Simulation summary

Within r2SCAN+rVV10, the reaction Si-O + HF → Si-F + H-O of one molecule with one Si-O bond in p-OSG (SiCOH) with 2 CH3 per 3 Si (cell composition Si<sub>27</sub>C<sub>18</sub>O<sub>45</sub>H<sub>54</sub>) (lowest identified by screening such bonds) (remark: barely checked against measurements; the glass is a bond-switching model; probably about 0.2 eV too low, to judge by coupled cluster on molecules) is found to have a transition-state energy (relative to the free gas and the empty glass) of 0.61 eV. Within DD-r2SCAN, Cr on Si's site in β-Si3N4 (P63/m) (net spin 2 μB at charge 0 and 3 μB at charge -1) (remark: such barriers missed their lab check, and real ones can be far lower) is found to have a Marcus capture barrier (hole capture at charge -1) of 0.95 eV. Within optB88-vdW//r2SCAN+rVV10, tetrakis(dimethylamido)hafnium adsorbed on a full inhibitor layer of CF3COOH (bound by CF3COOH → C2O2F3* + ½ H2; 6.3 per nm²), less one molecule per cell, on clean (0001) surface of ruthenium (A = 1.57 nm² per cell) (remark: not checked against measurements; the adsorbed precursor is ionized, so this holds only at about one per cell) is found to have a molecular adsorption energy (negative if bound) of -1.11 eV. An In atom (bonded to 6 O at 2.16 to 2.32 Å) in amorphous oxide with a metal composition of In:Ga:Zn = 3:1:1 (quenched, defect-free, sample ID 2) was studied in r2SCAN with semicore states (remark: such values missed their lab check, which had only other elements; a learned potential made the glass; the sign means little, as η is near 1), where its quadrupole coupling C_Q of ¹¹⁵In equals 161 MHz. Within r2SCAN ΔSCF on r2SCAN+rVV10 geometries, an N atom (bonded to 2 C and Ga; one of 3 alike) of gaseous tris(diethylamido)gallium (Ga(NEt2)3) (free gas-phase molecule) (remark: its lab check passed, but lacked some of these elements) is found to have a core-level N 1s binding energy (from the vacuum level, calibrated to one measured line) of 403.10 eV, a core-level N 1s binding-energy shift (relative to N bonded to 3 H in gaseous NH3) of -2.42 eV, an initial-state part of the N 1s shift (relative to N bonded to 3 H in gaseous NH3) of -0.11 eV and a final-state (screening) part of the N 1s shift (relative to N bonded to 3 H in gaseous NH3) of -2.31 eV. Within HSE06 on r2SCAN geometries, a Ga atom (bonded to 4 O; 3.80 Å from the defect) at interstitial H (charge -1; as a hydroxyl; nearest metals Zn at 2.5 Å, In at 2.5 Å, In at 2.6 Å, Zn at 2.6 Å and In at 3.6 Å) in low-density amorphous InGaZnO<sub>4</sub> (5.24 g/cm³) (remark: such values missed their lab check; a learned potential made the glass; metals trap two of the electrons, and in HSE06 such forms are almost never as stable as charge +1; includes a lasting rearrangement of the glass) is found to have a quadrupole coupling C_Q of ⁷¹Ga of 15.2 MHz. the fcc Cu Σ13 (320)[001] symmetric tilt grain boundary containing Co (solute concentration at the boundary of 1 atom/0.69 nm²) was studied in DFT-r2SCAN (remark: not checked against measurements), where its free-surface segregation energy from a substitutional site in bulk Cu (negative if bound) (solute at its most stable site on either fracture surface) equals -0.01 eV. a freestanding Hf<sub>0.5</sub>Zr<sub>0.5</sub>O<sub>2</sub> membrane with (111) faces and 5 cation layers, derived from the polar oIII polymorph (Pca2_1) (polarized along c, alternating planes of hafnium and zirconium, 1 oxygen per 45 Å² of each face exchanged for 2 chlorine apiece) was studied in r2SCAN+rVV10 (remark: not checked against measurements; it may have no barrier to the lower form; only metastable), where its polar displacement in the film's middle as a share of the bulk's (along the bulk's direction) equals 74 %, its polar displacement of the cations relative to the anions in the film's middle (in-plane magnitude) equals 0.213 Å and its polar displacement of the cations relative to the anions in the film's middle (toward the positive face) equals 0.065 Å. tetragonal ZrO<sub>2</sub> (P42/nmc) with cation sites 6.25% occupied by Sn and O sites 3.12% vacant, uncompensated (zero external stress, random alloy modelled by one Zr<sub>30</sub>Sn<sub>2</sub>O<sub>62</sub> SQS) was studied in DFT-HSE06 (remark: not checked against measurements), where its mean optical permittivity equals 4.88. A vacancy of O next to interstitial H in HfO2 (Pca21) (in its lowest form at each charge) was studied in DFT-HSE06 (remark: not checked against measurements), where its change in formation energy at a hydrostatic volume change of -1.5% (charge -1, Fermi level at the valence band top) equals 20 meV, its change in formation energy at a hydrostatic volume change of +1.5% (charge -1, Fermi level at the valence band top) equals -20 meV, its change in formation energy at -2% biaxial strain in the (001) plane (charge -1, Fermi level at the valence band top) equals -37 meV, its change in formation energy at +2% biaxial strain in the (001) plane (charge -1, Fermi level at the valence band top) equals -30 meV, its change in formation energy at -1% strain under uniaxial stress along [100] (charge -1, Fermi level at the valence band top) equals -24 meV and its change in formation energy at +1% strain under uniaxial stress along [100] (charge -1, Fermi level at the valence band top) equals 16 meV. the substitution of F⁻ for H<sub>2</sub>O in [CrF<sub>2</sub>(H<sub>2</sub>O)<sub>4</sub>]⁺ to form [CrF<sub>3</sub>(H<sub>2</sub>O)<sub>3</sub>] in aqueous solution was studied in r2SCAN-D4/SMD//B3LYP-D4 with no outer waters (remark: the same calculation in ωB97M-V/SMD missed its lab check; the method's mean absolute error on like measurements is 8.8 log units; a structure keeps a stray imaginary mode), where its log10 of the binding constant at 25 °C equals 18.4. Within r2SCAN+rVV10, Lu-doped wurtzite AlN with Lu on 33.3% of cation sites ((0001)-oriented film at +2% biaxial strain, single Al<sub>32</sub>Lu<sub>16</sub>N<sub>48</sub> special quasirandom structure) is found to have an effective coordination number of Al of 3.9, a mean bond length of Al of 1.931 Å, an effective coordination number of Lu of 4.1, a mean bond length of Lu of 2.188 Å, an effective coordination number of N of 3.6 and a mean bond length of N of 1.979 Å. Within r2SCAN+rVV10, a surface Si atom (bonded to H, Si and Ge, and to C of the adsorbate; level with the adsorbate-free surface's top heavy atom) beside reacted hexafluorobutadiene (inserted into a surface Ge-Si bond) on Si<sub>0.5</sub>Ge<sub>0.5</sub>(100)-2×1 with 1 ML of H (one on every dimer atom) (surface coverage 0.82 nm⁻²) (remark: one random arrangement of the alloy; other products may be lower) is found to have a bond length Si-H of 1.49 Å, a bond length Si-Si of 2.35 Å, a bond length Si-Ge of 2.40 Å and a bond length Si-C (to the adsorbate) of 1.95 Å. the •Si≡N3 defect near the interface of Si<sub>3</sub>N<sub>4</sub> on polar-face Al<sub>0.25</sub>Ga<sub>0.75</sub>N (1.0 Å into amorphous Si<sub>3</sub>N<sub>4</sub> from interface 2 (N face, (000-1), of Al<sub>0.25</sub>Ga<sub>0.75</sub>N)) was studied in HISS (remark: one site in one model; shallow levels aren't counted), where its stable charge with the Fermi level at the VBM of Al0.25Ga0.75N equals 1 e and its stable charge with the Fermi level at the CBM of Al0.25Ga0.75N equals -1 e. Within HSE06 ΔSCF on r2SCAN+rVV10 geometries, a surface Al atom (bonded to F and 4 O, and to O of the adsorbate; 1.7 Å below the adsorbate-free surface's top heavy atom) beside intact adsorbed iPrOH on amorphous Al<sub>2</sub>O<sub>3</sub> surface at a coverage of 7.2 F atoms per nm² (surface coverage 0.90 nm⁻²) (remark: its lab check passed, but had no case like this; one small patch, and a learned potential made the glass; the surface is metastable, as it has a lower form) is found to have a core-level Al 2p3/2 binding-energy shift (relative to the substrate's own line) of 0.64 eV. Within r2SCAN+rVV10, the reaction Si-OH + H2O → Si-OH + H2O of one molecule with one Si-OH bond in amorphous SiO<sub>2</sub> containing one OH for every six silicon atoms (simulated as Si<sub>36</sub>O<sub>75</sub>H<sub>6</sub>) (attack at Si with 4 O nearest neighbors, breaking a typical 1.61 Å bond to O, which has 1 H and 1 Si as neighbors and a bond angle of 127°) (remark: the glass is a bond-switching model) is found to have a calculated gap of the cell at Γ (before the molecule comes) of 6.13 eV, a calculated gap of the cell at Γ (with the molecule beside it, before it reacts) of 5.46 eV, a calculated gap of the cell at Γ (at the transition state) of 5.57 eV and a calculated gap of the cell at Γ (in the product) of 6.14 eV.